compound	symmetry	system	functional	remark	result	measured
Li2ZnSnSe2Te2	No. 5	-	DFT (PBEsol)	doubtful	ε∞ (isotropic average) 7.851; n_avg (long-wavelength limit, mean over directions) 2.802	-
Ca2SnS3	No. 71	-	DFT (PBEsol)	-	ε∞ (isotropic average) 9.094; n_avg (long-wavelength limit, mean over directions) 3.016	-
NaScBi2O6	No. 146	(0001) biaxial strain, ε∥ = +3%, ε⊥ = 0	DFT (PBEsol)	doubtful	ε∞ (isotropic average) 7.523; n_avg (long-wavelength limit, mean over directions) 2.743	-
Cs2Rb2K3NaS4	No. 42	-	r²SCAN+D3(BJ)-ATM	-	ε∞ (isotropic average) 3.303; n_avg (long-wavelength limit, mean over directions) 1.817	-
MgGa2TeSe3	No. 1	-	DFT (PBEsol)	-	ε∞ (isotropic average) 7.493; n_avg (long-wavelength limit, mean over directions) 2.737	-
MgSnCl6	No. 148	-	DFT-LDA	-	ε∞ (isotropic average) 3.870; n_avg (long-wavelength limit, mean over directions) 1.967	-
AuAlS2	No. 166	-	r2SCAN meta-GGA	-	ε∞ (isotropic average) 7.031; n_avg (long-wavelength limit, mean over directions) 2.652; optical birefringence (extraordinary minus ordinary) 0.365	-
SrHfO3	No. 148	-	r²SCAN+D3(BJ)	-	ε∞ (isotropic average) 3.629; n_avg (long-wavelength limit, mean over directions) 1.905; optical birefringence (extraordinary minus ordinary) -0.089	-
coesite (SiO2)	-	-0.5% (010) biaxial strain	r²SCAN+D4	-	ε∞ (isotropic average) 2.544; n_avg (long-wavelength limit, mean over directions) 1.595	unstrained SiO2 (coesite, monoclinic, C2/c): refractive index 1.599 (at 589 nm); unstrained SiO2 (α-quartz, P3121): electronic permittivity 2.4
Ca2SnTe3	Immm	+2% uniaxial strain along [010], other dimensions held	DFT (PBEsol)	doubtful	ε∞ (isotropic average) 11.97; n_avg (long-wavelength limit, mean over directions) 3.460	-
Mg4GeSe5	I4/m	-	DFT (PBEsol)	-	ε∞ (isotropic average) 11.03; n_avg (long-wavelength limit, mean over directions) 3.321	-
Ca2SiSe4	No. 40	-	DFT (PBEsol)	-	ε∞ (isotropic average) 6.420; n_avg (long-wavelength limit, mean over directions) 2.534	-